Computed values

r²SCAN predicts that Cu on the Si site at the coincidence interface between B20 CoSi(001) and O-terminated α-quartz SiO2(0001) (substituting for Si 1.0 Å from the interface plane, one solute atom per 1.54 nm², matched at 8:7 surface cells, rotated by 0°, SiO2 strained by 2.9% and 1.8%) (remark: not checked against measurements; an idealized interface, with no sites tried inside the SiO2; the partner has distorted; r2SCAN probably overstates its magnetism; the host has moments that may be an artifact; the interface was relaxed in a higher electronic state) has a bulk-to-segregation-site energy difference for the solute, substitutional in bulk CoSi as reference (negative = exothermic segregation) of -0.36 eV.